Simulation summary

Q: What does DFT-r2SCAN give for Mn₃CuPo₄ (No. 129)?
A: The computed band-gap energy is 0.00 eV.

Task: estimate the DFT-r2SCAN result for the Zr-Co-Pd-Pb compound Zr₄CoPd₄Pb₄ (No. 111).
Answer: K_0 121 GPa

Q: What does r²SCAN+rVV10 give for MgSiO₂(TeO₃) (No. 15)?
A: The ΔE_f is -2.36 eV atom⁻¹.

Task: estimate the DFT-r2SCAN result for W4Fe2Ge (Pnma).
Answer: atomic volume 14.2 Å^3/atom

Q: What does DFT-HSE06 give for LiGaAl3As3Se2 (Imm2)?
A: The computed band-gap energy is 2.32 eV.

Task: estimate the r²SCAN+rVV10 result for AlTiNS₂ (No. 12).
Answer: magnetic moment 0.00 μB/atom

Q: What does diffusion Monte Carlo on cohesion (with LDA's fixed nodes, against r²SCAN) give for cubic strontium fluoride?
A: The ΔE_coh (DMC − DFT) is -0.01 eV atom⁻¹.

Q: What does DFT-r2SCAN give for Ag3B2 (P-1)?
A: The atomic volume is 13.3 Å^3/atom.